Calculated properties

Calculations on WVGeSi₃ [Cm, no. 8] with HSE06 yield a formation energy of -0.31 eV/atom.

Calculations on In2Al2N3As [Cm] with LAK (remark: doubtful: it includes the strain energy of another functional's geometry) yield a formation energy of -0.50 eV/atom.

With HSE06+D3(BJ), we obtain for ZrTaS4 [Cm] a formation energy of -1.41 eV/atom.

Calculations on In₂MnCdF₆ [Fm3̄m, no. 225] with PBEsol (remark: not the ground state) yield a formation energy of -1.93 eV/atom.

With PET-MAD-S 1.6 (machine-learned potential), we obtain for LaTi2Ir2 [I4/mmm] a formation energy of -0.86 eV/atom.

With PET-MAD-S 1.6 (machine-learned potential), we obtain for matlockite (PbFCl) a formation energy of -2.06 eV/atom. Measurements on PbFCl (P4/nmm) find a formation enthalpy of -534.7 kJ/mol (298 K).

With vdW-DF3-opt2, we obtain for CaMg₃Te₄ [Pm3̄m, no. 221] a formation energy of -1.03 eV/atom.

Calculations on SrAuZn₂Sn [Imm2, no. 44] with PET-MAD-S 1.6 (machine-learned potential) yield a formation energy of -0.47 eV/atom.

With PET-MAD-S 1.6+D3(BJ) (machine-learned potential), we obtain for LiLuS₂ [I4₁/amd, no. 141] a formation energy of -2.18 eV/atom.

Calculations on LiTlBr₂ [Cmcm, no. 63] with r2SCAN+rVV10+SOC yield a formation energy of -1.43 eV/atom.

Calculations on CuAuZnGeTe₄ [I4̄, no. 82] with PET-MAD-S 1.6 (machine-learned potential) yield a formation energy of -0.19 eV/atom.

With PBEsol, we obtain for Cs₂AcLaTeS₃ [Pm, no. 6] a formation energy of -1.78 eV/atom.